Task: estimate the r²SCAN on HSE06 geometries result for the Mg(Hf)-Nb(Hf) complex in m-hafnium oxide (charge -2, spin 1/2, about C1 symmetry, nucleus: Hf with 7 O at 2.06 to 2.27 Å, 3.28 Å from the atom with the most spin) (remark: hardly checked against measurements for such a metal; the isotropic part lacks core polarization).
Answer: ¹⁷⁷Hf isotropic hyperfine parameter a_iso 9.19 MHz and axial part (A∥ − A_iso)/2 of the ¹⁷⁷Hf hyperfine tensor 0.23 MHz